At the r²SCAN+rVV10 level, Mg7HgTa4O18 (P3) shows a computed band gap of 3.16 eV.
At the PBE0 level, Al1 F6 Lu1 (Fm-3m) shows an atomic volume of 15.3 Å³/atom.
According to r²SCAN, from the optical spectrum, Al1 Mg1 (P4/mmm) has an ωp,intra of 9.51 eV.
According to DFT-HSE06, delafossite LuAgO₂ (R-3m) (remark: without LO-TO splitting) has a highest phonon wavenumber at q = 0 (without LO–TO splitting) of 620 cm⁻¹.
At the PBEsol, Reuss's bound at 300 K level, As9 Mg2 Si4 Zn3 (C2) shows a Reuss lower bound on the bulk modulus at T = 300 K from GGA-PBEsol of 64.4 GPa.
At the DFT-r2SCAN level, Ca1 O4 Rb2 Si1 (I-4) shows an atomic volume of 17.8 Å³/atom.
At the DFT-PBEsol level, K2 Nb1 O6 Ta1 (R3m) shows a formation energy per atom of -2.67 eV per atom.
According to r²SCAN+D4, ArAs2 (P63/mmc) has an electron effective mass m* of 0.34 m₀.
According to DFT-r2SCAN, Be1 Zn1 Zr1 (P6₃mc) has an atomic volume of 15.3 Å³/atom.
According to DFT-HSE06, antifluorite dirubidium oxide has a computed smallest direct gap of 3.36 eV.
According to DFT-r2SCAN, Bi1 F6 Tl3 (P-6) has a magnetic moment of 0.00 μB per atom.
At the DFT-PBEsol level, Ba1 P2 Pd2 (I4/mmm) (wavelength: 633, thickness: 10) shows a yellowness (b*) of 15, a chroma √(a*² + b*²) of 16, a solar absorptance αs (flat surface) of 45 %, a visible light transmission (VLT) at 10 nm film thickness of 58 %, a spectral bandwidth of optical hyperbolicity of 0.00 eV and a reflectivity difference ΔR between polarisations at λ = 633 nm of 21 points.
At the DFT-r2SCAN level, Ac1 Ag1 Ba1 O3 (Imm2) shows a computed band gap of 1.66 eV.
According to DFT-r2SCAN, Bi1 Cs2 O6 Re1 (R3m) (remark: without LO-TO splitting) has a highest phonon wavenumber at q = 0 (without LO–TO splitting) of 880 cm⁻¹.
According to r²SCAN, of the electrons alone, at long wavelengths, Bi2 Br4 Hg1 Se2 (C2/m) has a refractive index n of 2.675 and a double refraction of 0.555.
At the DFT-r2SCAN level, BaSmCu2O5 (P4/mmm) (remark: 4f moments left out) shows a magnetic moment of 0.00 μB per atom.
At the DFT-HSE06 level, ErAlO₃ (erbium orthoaluminate) (P6₃/mmc) (remark: 4f levels left out) shows a computed smallest direct gap of 5.93 eV.
At the DFT-HSE06 level, Hg2 O8 S1 Te2 (C2/c) shows a magnetic moment of 0.00 μB per atom.
According to DFT-r2SCAN, Sr1 Zn5 (P6/mmm) has a D_calc of 6.32 g/cm3 and a total DOS at the Fermi energy of 0.34 per eV per atom.
At the r²SCAN+rVV10 level, SnI3F (R3m) shows a formation energy per atom of -0.95 eV per atom.
At the r²SCAN, Reuss's bound at 300 K level, Ni1 P3 Si2 (Imm2) shows a r2SCAN Reuss-averaged bulk modulus at 300 K of 112 GPa.
According to r²SCAN+U+rVV10, Cr2O3 (R-3c) has a largest site-resolved magnetic moment of 2.38 μ_B, a μ0M of 0.00 T and an energy change from FM to the most stable non-FM ordering of -49 meV per magnetic atom. When it is measured, the ordered moment is 2.76 μB (for Cr, extrapolated to 0 K).
According to r²SCAN+rVV10, Ba1 P2 Pb2 (P6₃/mmc) has a formation energy per atom of -0.58 eV per atom.
At the DFT-r2SCAN level, C4 Ge1 La4 (I-42d) shows a computed band gap of 0.00 eV.